Calculated properties

Li2ZnSiS2Te2 [C2, #5] | r²SCAN (remark: without LO-TO splitting) | highest optical phonon frequency at Γ 504 cm^-1